First-principles data

H6K2Sn (space group P-3m1, No. 164) / r2SCAN+SOC / calculated bandgap: 1.41 eV
Mg3SSe2 (space group P3m1) / revM11 / calculated bandgap: 8.32 eV